First-principles data

crystal & symmetry & system & functional & result \\
\hline
LaAg₂GeSi & I4mm & under biaxial strain of +2.4% in the (001) plane & DFT (PBEsol) & mean atomic volume 20.1 A^3/atom \\
Mg₂SnTe₂Se₂ & P2 & pressure: 6 GPa & DFT (r2SCAN) & wavenumber of the lowest-lying optical phonon at the Brillouin zone centre (negative if imaginary) 48.75 cm⁻¹ \\
RhIn₂ & Cmc2₁ & - & MACE-MPA-0 (machine-learned potential) & mean atomic volume 22.9 A^3/atom \\
Ba2Nb2O7 & C2/m & -3% uniaxial strain along [010] & DFT (r2SCAN) & longest O bond length in the first coordination shell 1.939 angstrom; average transverse strain 1.034 % \\
Hg₆S₃Se₂Te & R3m & - & PET-OMat-S (machine-learned potential) & mean atomic volume 29.8 A^3/atom \\
AlB₂P₂As & I4̄m2 & under biaxial strain of +3% in the (100) plane & DFT (PBEsol) & elastic strain energy 24.20 meV per atom; mean biaxial stress (tension positive) 8.287 GPa \\
Cu2SiO4 & I-42d & -0.8% biaxial strain in the (001) plane & PBEsol+DMFT & largest paramagnetic-state d-shell local moment at long times 0.956 μ_B; largest instantaneous d-shell magnetic moment 0.980 μ_B \\
CoNi3Pt2 & P3m1 & - & DFT (r2SCAN) & E_f 0.04 eV per atom \\